Calculated properties

When Ni6In2Sn3Sb (Pmm2) is calculated with PET-OMat-S (machine-learned potential), the V/N is 17.5 A^3/atom.
When the neutral point defect Cu<sub>Mg</sub> in Cu<sub>9</sub>ScMg<sub>2</sub> (C2/m) (36-atom cell, chemical potentials of the pure elements) is calculated with DFT (r2SCAN), the formation enthalpy is 0.81 eV.
When a (101)-oriented Ni<sub>5</sub>Fe surface (P4/mmm) (d<sub>slab</sub> = 11.9 Å) is calculated with DFT (r2SCAN), the magnetic moment is 1.10 μ_B/atom.
We ran LC-ωPBE on TiHfSi<sub>2</sub>O<sub>8</sub> (Immm) and found that its computed widest band gap in the vicinity of the Fermi level is 8.611 eV and its computed E<sub>gap</sub> (HOMO-LUMO) is 8.611 eV.
We ran r2SCAN+D4 on a (11-20)-oriented Bi<sub>2</sub>UO<sub>6</sub> surface (P-3m1) (d<sub>slab</sub> = 5.8 Å) and found that its computed smallest valence-to-conduction band gap at the same k-point is 2.021 eV.
We ran DFT (r2SCAN) on the neutral point defect Va<sub>Pd</sub> in PdBaTe (P6<sub>3</sub>/mmc) (24-atom cell, chemical potentials of the pure elements) and found that its formation enthalpy is 0.06 eV.
When Ga<sub>4</sub>AuPtRh<sub>8</sub>Fe<sub>2</sub> (I4/mmm) is calculated with DFT (r2SCAN) (remark: doubtful: it relaxed to a cell whose proportions differ from the given one's by over 8%), the enthalpy of mixing ΔH<sub>mix</sub> from the P4/mmm end members FeRh<sub>4</sub>AuGa<sub>2</sub> and FeRh<sub>4</sub>PtGa<sub>2</sub> is 0.823 meV atom⁻¹, the Poisson's ratio (Hill) is 0.367, the polycrystalline longitudinal elastic wave velocity v<sub>l</sub> is 5.016 km s⁻¹, the transverse wave speed c<sub>T</sub> in a polycrystalline solid is 2.302 km s⁻¹ and the Debye temperature from elastic constants is 320.4 K.
When CoLaC<sub>2</sub> (Amm2) is calculated with DFT (LDA) (remark: doubtful: it includes the strain energy of another functional's geometry), the E<sub>f</sub> is -0.31 eV/atom.
When a (110)-oriented Ag<sub>5</sub>La<sub>4</sub>Sr surface (P4/mmm) (d<sub>slab</sub> = 10.7 Å) is calculated with DFT (r2SCAN), the D(E) averaged from about 0.2 eV below to about 0.2 eV above E<sub>F</sub> is 0.970 states/eV per atom.
When the neutral point defect Va<sub>Pd</sub> in PdSe<sub>6</sub>Cl<sub>2</sub> (P2<sub>1</sub>/c) (36-atom cell, chemical potentials of the pure elements) is calculated with MS-B86bl (remark: doubtful: it includes the strain energy of another functional's geometry), the formation enthalpy is 1.99 eV.
When the (11-20) surface of WCoNi2Si5 (P3m1) (7.5 Å film) is calculated with DFT (r2SCAN), the D(E) averaged from about 0.2 eV below to about 0.2 eV above E<sub>F</sub> is 0.434 states/eV per atom.
We ran r2SCAN+D3(BJ) on a sheet of In2Ga2SSe3 (Pm) (2 layers) and found that its computed smallest valence-to-conduction band gap at the same k-point is 1.692 eV.
We ran r2SCAN+D3(BJ) on the neutral point defect Va<sub>Te</sub> (site 2 of 4) in SnHfS<sub>2</sub>Te<sub>2</sub> (P3m1) (cell size N<sub>atoms</sub> = 36) and found that its mean outward displacement of first-shell atoms from the defect site is 0.275 Å and its maximum host-atom displacement Δr<sub>max</sub> is 0.297 Å.
When the point defect N<sub>O</sub> in fluorite PuO<sub>2</sub> (1 out of 16) is calculated with DFT-PBEsol, the total spin moment per cell is 31 Bohr magnetons and the max. atomic spin moment m<sub>s</sub> is 3.633 Bohr magnetons.
We ran TASK on an atomically thin sheet of Mo<sub>2</sub>S<sub>2</sub>SeTe (C2/m) (1 ML) (remark: doubtful) and found that its conduction band minimum below the vacuum level is 3.28 eV.
When MoNi2Al (P4/mmm) is calculated with DFT (LDA), the D(E) averaged from about 0.2 eV below to about 0.2 eV above E<sub>F</sub> is 0.806 states/eV per atom and the average Fermi velocity is 3.887 10⁵ m/s.